crystal; theory; remark; segregation energy from its most stable site in bulk Rh (negative if bound) [eV]
diffusive transport of hydrogen along the Σ3[1-10](111) symmetric tilt GB in rhodium (fcc); r²SCAN; this method missed its lab check; 0.00